crystal & symmetry & system & method & remark & result \\
\hline
trigonal TiWS$_3$Se & P3m1, No. 156 & - & r2SCAN+D3(BJ) & - & volume per atom 19.1 Å3/atom \\
rhombohedral Pt$_2$Cu$_2$Ga & R$\bar{3}$m, No. 166 & - & HISS & - & density of electronic states g(E) within roughly 0.2 eV on either side of the Fermi level 0.390 states/eV per atom \\
monoclinic C$_8$H$_4$As$_2$ & P2$_1$/c, No. 14 & - & r2SCAN+D4 & - & volume per atom 14.7 Å3/atom \\
tetragonal Fe$_2$InSi & P4/mmm, No. 123 & AFM stacking of FM (100) layers & r2SCAN & - & volume per atom 13.3 Å3/atom \\
Sc2TaCo & Imm2 & - & r2SCAN+rVV10 & - & density of electronic states g(E) within roughly 0.2 eV on either side of the Fermi level 0.713 states/eV per atom; average Fermi velocity 3.081 10⁵ m/s \\
Ag9Cu & C2/m & at 8 GPa & r2SCAN & - & first-shell Cu bond distance (max.) 2.856 Å; ΔV/V -6.065 % \\
YFe2Al2 & I4/mmm & - & mBEEF & - & total magnetic moment per atom 0.72 μB/atom \\
monoclinic Au$_2$Co$_2$TeO$_6$ & C2/m, No. 12 & lattice parameters set to Ag$_2$Co$_2$TeO$_6$ values & HSE06 & - & calculated E$_g$ 1.26 eV \\
cubic Y$_4$P$_3$Bi & Pm$\bar{3}$m, No. 221 & - & PET-MAD-S 1.6+D3(BJ) (machine-learned potential) & - & volume per atom 24.8 Å3/atom \\
GaCoF6 & R-3 & - & r2SCAN & - & E$_{form}$ -2.48 eV/atom \\
hexagonal Mg$_4$CuPdGe$_2$ & P$\bar{6}$m2, No. 187 & uniaxial strain ∥ [1$\bar{1}$00]: +2% & BEEF-vdW & - & calculated E$_g$ 0.00 eV \\
cubic Ag$_3$TlTiS$_4$ & P$\bar{4}$3m, No. 215 & - & BLYP & - & hole effective mass (harmonic mean over directions) 0.857 m_0; Hill shear modulus 8.01 GPa; polycrystalline Young's modulus (Hill) 21.85 GPa; single-crystal elastic constant C11 44.79 GPa; single-crystal elastic constant C12 17.96 GPa \\
trigonal Nb$_6$C$_5$P & P$\bar{3}$1m, No. 162 & - & r2SCAN & - & volume per atom 12.0 Å3/atom \\
trigonal Fe$_6$CN$_2$ & P$\bar{3}$1m, No. 162 & pressurized to 15 GPa & PBEsol+SOC & - & total magnetic moment per atom 0.82 μB/atom \\
orthorhombic MgCd$_2$Zn$_2$O$_5$ & C222$_1$, No. 20 & - & TPSS & - & effective mass of electrons 0.14 m_0 \\
monoclinic Ag$_4$Ge$_2$S$_4$TeSe & Cm, No. 8 & (001) plane strained biaxially by +1% & PBEsol & doubtful: the gap is so narrow that the bands may be inverted & hole effective mass (harmonic mean over directions) 0.138 m_0 \\